Simulation summary

LDA gives orthorhombic ordered PtGe0.5Si0.5 (space group Pmn2_1) a density of states within about 0.2 eV of the Fermi energy of 0.236 states/eV per atom.